{"formula": "Sr3AtO7", "sg": "Cm, monoclinic", "xc": "r²SCAN", "average electron effective mass [m₀]": 0.63}
{"formula": "Y2SnF8", "sg": "C2/m, monoclinic", "xc": "r²SCAN", "average electron effective mass [m₀]": 1.20}
{"formula": "Ca2B8O13(OH)2", "sg": "P-1, triclinic", "xc": "r²SCAN", "average electron effective mass [m₀]": 0.66}
{"formula": "Li2MnWO6", "sg": "R3", "xc": "r2SCAN+U", "average electron effective mass [m₀]": 0.71}
{"formula": "BaGe2F6", "sg": "C2/c, monoclinic", "xc": "r²SCAN", "average electron effective mass [m₀]": 2.30}
{"formula": "NaCe2Br6", "sg": "P-31m, trigonal", "xc": "r2SCAN+U", "average electron effective mass [m₀]": 14.00}
{"formula": "ScIn(PO4)2", "sg": "I-4m2, tetragonal", "xc": "r²SCAN", "average electron effective mass [m₀]": 0.56}
{"formula": "InTaO4", "sg": "I41md, tetragonal", "xc": "r²SCAN", "average electron effective mass [m₀]": 0.81}
{"formula": "Li2BeSiTe4", "sg": "I-4, tetragonal", "xc": "r2SCAN+rVV10", "average electron effective mass [m₀]": 0.62}
{"formula": "NaNdS2", "sg": "R-3m, rhombohedral", "xc": "r²SCAN", "average electron effective mass [m₀]": 0.55}
{"formula": "FeSbSe", "sg": "P21/c, monoclinic", "xc": "r²SCAN", "average electron effective mass [m₀]": 3.20}
{"formula": "Hg3Te2Cl2", "sg": "I213, cubic", "xc": "r2SCAN+rVV10", "average electron effective mass [m₀]": 0.49}
{"formula": "CaSnTeO6", "sg": "P-31c, trigonal", "xc": "r²SCAN", "average electron effective mass [m₀]": 0.44}
{"formula": "olivine-type CaYGaO4", "sg": "Pnma, orthorhombic", "xc": "r²SCAN", "average electron effective mass [m₀]": 0.46}
{"formula": "(NH4)2CrF5·6H2O", "sg": "P-3c1", "xc": "r2SCAN+U+rVV10", "average electron effective mass [m₀]": 33.00}
{"formula": "Cd4MnSe5", "sg": "I-4, tetragonal", "xc": "r2SCAN+rVV10", "average electron effective mass [m₀]": 0.15}
{"formula": "CsMoO2Cl3", "sg": "Imma, orthorhombic", "xc": "r2SCAN+rVV10", "average electron effective mass [m₀]": 2.90}
{"formula": "CdMoF6", "sg": "R-3", "xc": "r2SCAN+U", "average electron effective mass [m₀]": 29.00}
{"formula": "RaCuFeCmO5", "sg": "P4mm", "xc": "r2SCAN+U", "average electron effective mass [m₀]": 1.00}
{"formula": "CsFePaO5", "sg": "C2/c, monoclinic", "xc": "r2SCAN+U", "average electron effective mass [m₀]": 0.94}
{"formula": "Li4Tb3TmSe8", "sg": "R-3m", "xc": "r²SCAN", "average electron effective mass [m₀]": 0.50}
{"formula": "Cs2Li2GeO4", "sg": "P-1, triclinic", "xc": "r²SCAN", "average electron effective mass [m₀]": 0.44}
{"formula": "Rb3USn2S6", "sg": "C2/m, monoclinic", "xc": "r2SCAN+rVV10", "average electron effective mass [m₀]": 12.00}
{"formula": "CuAsOSe", "sg": "P21, monoclinic", "xc": "r²SCAN", "average electron effective mass [m₀]": 1.10}
{"formula": "SrAg2GeSe4", "sg": "I222", "xc": "r2SCAN+rVV10", "average electron effective mass [m₀]": 0.40}
{"formula": "Sr2GaRuO6", "sg": "C2/m, monoclinic", "xc": "r²SCAN", "average electron effective mass [m₀]": 1.60}
{"formula": "CsK2Sc(PO4)2", "sg": "P-3m1", "xc": "r²SCAN", "average electron effective mass [m₀]": 1.70}
{"formula": "Cs3NaU3S8", "sg": "R-3m", "xc": "r2SCAN+rVV10", "average electron effective mass [m₀]": 4.20}
{"formula": "NiNF", "sg": "P-3m1, trigonal", "xc": "r2SCAN+rVV10", "average electron effective mass [m₀]": 0.89}
{"formula": "C2H18MnN2O12S2", "sg": "P-1, triclinic", "xc": "r2SCAN+U+rVV10", "average electron effective mass [m₀]": 0.81}
{"formula": "FrV(SO4)2", "sg": "P-3", "xc": "r2SCAN+U", "average electron effective mass [m₀]": 6.20}
{"formula": "Ca9Y3Co4O24", "sg": "P1, triclinic", "xc": "r2SCAN+U", "average electron effective mass [m₀]": 9.20}